compound & symmetry & case & functional & mean NN distance [angstrom] & z$_{max}$ − z$_{min}$ of the slab's atomic positions [angstrom] & shortest interatomic distance [angstrom] \\
\hline
AlSc$_2$N$_3$(0 1 0) surface & C2/c & t$_{film}$ = 4.6 Å & PBEsol & 2.056 & 3.203 & 1.987 \\
B2 AlCo(1 1 0) surface & - & t$_{film}$ = 12.0 Å & PBEsol & 2.422 & 10.23 & 2.378 \\